Calculated properties

[transition-state theory on ωB97M-V//r²SCAN+rVV10 (no better than guessing on published processes)] (2×1)-reconstructed Si(100) with each dimer atom capped by a single H compared with amorphous SiO₂ bearing 4.1 OH/nm², initial uptake of AsH3 with no inhibitor, precursor pressure at the surface 10 Pa (remark: r2SCAN+rVV10 missed its lab check on sticking probabilities; first steps on ideal surfaces, not a film's selectivity; one patch of a glass that a learned potential made; the limits are for a further step that takes 1 s or no time; the slab has a lower form; this approach missed its lab check on selectivity): lower limit of the log10 uptake rate ratio (H-terminated Si/SiO₂) at 400 °C = 1.5, lower limit of the log10 uptake rate ratio (H-terminated Si/SiO₂) at 500 °C = 1.3, lower limit of the log10 uptake rate ratio (H-terminated Si/SiO₂) at 600 °C = 0.9, high end of the range of log10(rate of uptake on Si with H termination / rate on SiO₂) at 400 °C = 4.8, high end of the range of log10(rate of uptake on Si with H termination / rate on SiO₂) at 500 °C = 4.2, high end of the range of log10(rate of uptake on Si with H termination / rate on SiO₂) at 600 °C = 3.5